Computed values

compound  symmetry  system  functional  remark  classical capture barrier from the configuration-coordinate curves (hole capture at charge +1) [eV]
InGaZnO4  P2/m, no. 10  Mg–vacancy defect pair (Mg_Zn–V_O), ordered cations, at the O site with nearest neighbours 3 In + 1 Zn (d_avg = 2.12 Å), spin moment 0 μB in the +2 charge state and 1 μB in the +1 charge state  HSE06  one charge is never the lowest (negative U); the pair isn't bound at some charges; such barriers missed their lab check, and real ones can be far lower  0.78